Calculated properties

| formula | symmetry | system | functional | result |
|---|---|---|---|---|
| SrNiLiGa | R3m | - | DFT-PBEsol | electronic DOS in a window of about ±0.2 eV centered on the Fermi energy 0.657 states/eV per atom; average Fermi velocity 4.117 10⁵ m/s |
| Y3LuB4 | Cm | +1.6% biaxial strain in the (001) plane, other dimensions held | DFT (LDA) | electronic DOS in a window of about ±0.2 eV centered on the Fermi energy 0.669 states/eV per atom |
| TiAs (titanium arsenide) | P4/nmm, #129 | - | HISS | electronic DOS in a window of about ±0.2 eV centered on the Fermi energy 0.495 states/eV per atom; average Fermi velocity 5.231 10⁵ m/s |
| CoTeI | Pmmn, #59 | uniaxial [100] strain of +0.8% | DFT-HSE06 | electronic DOS in a window of about ±0.2 eV centered on the Fermi energy 0.204 states/eV per atom |
| WNbMo$_4$ | P-3m1, #164 | - | HSEsol | electronic DOS in a window of about ±0.2 eV centered on the Fermi energy 0.435 states/eV per atom |
| TiV$_2$TaC$_4$ | R3m, #160 | - | SOGGA11 | electronic DOS in a window of about ±0.2 eV centered on the Fermi energy 0.464 states/eV per atom |
| NbW2 | Fd-3m | - | DFT-PBEsol | electronic DOS in a window of about ±0.2 eV centered on the Fermi energy 1.152 states/eV per atom; direction-averaged Drude plasma frequency 3.584 eV; ρ$_{0λ}$ averaged over transport directions 10.44 10⁻¹⁶ Ω m² |
| YZr$_2$N$_3$ | I4/mmm, #139 | (001)-plane biaxial strain: -0.5% | AM05 | electronic DOS in a window of about ±0.2 eV centered on the Fermi energy 0.261 states/eV per atom; energy difference ΔE with respect to the unstrained lattice 1.283 meV atom⁻¹; avg. in-plane stress (+ = tension) -2.878 GPa |
| Ti$_2$PtN | R-3m, #166 | lattice parameters set to Ti$_2$RhN values | DFT-PBEsol | electronic DOS in a window of about ±0.2 eV centered on the Fermi energy 0.551 states/eV per atom; average Fermi velocity 3.507 10⁵ m/s; direction-averaged Drude plasma frequency 4.272 eV; Drude ħω_p (ab-plane component) 4.996 eV; ρ$_{0λ}$ averaged over transport directions 11.56 10⁻¹⁶ Ω m²; basal-plane resistivity scaling figure of merit (ρ$_{0λ}$) 8.520 10⁻¹⁶ Ω m² |
| Ta$_2$CO | P3m1, #156 | - | r2SCAN+D3(BJ) | electronic DOS in a window of about ±0.2 eV centered on the Fermi energy 0.139 states/eV per atom; direction-averaged Drude plasma frequency 2.294 eV; Drude ħω_p (ab-plane component) 2.605 eV; ħω_p,c 1.489 eV; ρ$_{0λ}$ averaged over transport directions 49.14 10⁻¹⁶ Ω m²; basal-plane resistivity scaling figure of merit (ρ$_{0λ}$) 38.84 10⁻¹⁶ Ω m² |
| MgAuSb | F-43m, #216 | lattice parameters set to MgPtSb values | r2SCAN-L | electronic DOS in a window of about ±0.2 eV centered on the Fermi energy 0.133 states/eV per atom |
| MgTaRh$_2$ | Fm-3m, #225 | - | WC | electronic DOS in a window of about ±0.2 eV centered on the Fermi energy 0.773 states/eV per atom; average Fermi velocity 3.135 10⁵ m/s |